{"compound": "anatase TiO2 co-doped with 1 Ga substituting for Ti and 1 interstitial H per 16 formula units", "system": "most stable configuration found, fully relaxed cell, P1 symmetry, ideal anatase axes with a ≤ b", "method": "PBEsol on r2SCAN+rVV10 geometries", "remark": "not checked against measurements", "average Born effective charge of Ti along the a axis [e]": 6.48, "mean Born charge of titanium in the b direction [e]": 6.33, "mean Born effective charge Z*_cc of Ti [e]": 5.56, "average Born effective charge of Ga along the a axis [e]": 4.00, "mean Born charge of gallium in the b direction [e]": 3.62, "mean Born effective charge Z*_cc of Ga [e]": 3.91}
{"compound": "perovskite-phase SrTiO3 with Ca occupying 4 of the Sr sites in 8 formula units", "system": "(110)-oriented film, -2% biaxial epitaxial strain, one SQS supercell, Pm symmetry, a_pc ≤ b_pc", "method": "PBEsol on r2SCAN+rVV10 geometries", "remark": "not checked against measurements; for one orientation of the dopants", "average Born effective charge of Ti along the a axis [e]": 6.79, "mean Born charge of titanium in the b direction [e]": 6.04, "mean Born effective charge Z*_cc of Ti [e]": 6.95, "average Born effective charge of O along the a axis [e]": -3.11, "mean Born charge of oxygen in the b direction [e]": -2.87, "mean Born effective charge Z*_cc of O [e]": -3.16}
{"compound": "perovskite SrTiO3 with 1 Hf for Ti in 4 formula units", "system": "(110) film at +2% biaxial strain, space group P1, pseudocubic axes a ≤ b", "method": "PBEsol on r2SCAN+rVV10 geometries", "remark": "not checked against measurements; for one orientation of the dopants", "average Born effective charge of Ti along the a axis [e]": 6.44, "mean Born charge of titanium in the b direction [e]": 6.40, "mean Born effective charge Z*_cc of Ti [e]": 5.92, "average Born effective charge of O along the a axis [e]": -2.98, "mean Born charge of oxygen in the b direction [e]": -2.97, "mean Born effective charge Z*_cc of O [e]": -2.88}
{"compound": "periodic (111) heterostructure of alternating SrTiO3 and BaTiO3 perovskite layers", "system": "R3m structure, 1/1 cation layers per period, no external stress, a ≤ b ≤ c in pseudocubic notation", "method": "PBEsol on r2SCAN+rVV10 geometries", "remark": "not checked against measurements", "average Born effective charge of Ti along the a axis [e]": 6.68, "mean Born charge of titanium in the b direction [e]": 6.68, "mean Born effective charge Z*_cc of Ti [e]": 6.68, "average Born effective charge of O along the a axis [e]": -3.12, "mean Born charge of oxygen in the b direction [e]": -3.12, "mean Born effective charge Z*_cc of O [e]": -3.12}